Computed values

[r²SCAN] GdCmV₂O₈ in I4̄m2, tetragonal: mean Bader charge (Gd) = 2.26 e, mean Bader charge (Cm) = 2.23 e, mean Bader charge (V) = 2.26 e, mean Bader charge (O) = -1.13 e
[r²SCAN] BaSn₂O₃ in C2/c, monoclinic: volume = 21 Å³ per atom